DFT results

[DFT-r2SCAN] Ca2PdBe3 (P6_3/mmc, no. 194): formation energy per atom = -0.10 eV/atom